Computed values

Formula  Space group  Method  Mean atomic volume [Å³/atom]
trigonal U2TaC3  P-3m1  DFT-PBE  13.5
tetragonal Co2OBr2  I-4m2  DFT-r2SCAN  20.6